Simulation summary

## Nb6SbTe [Pm-3], (111) surface, ending in Sb over 3 Nb
r2SCAN meta-GGA results
work function: 4.0 eV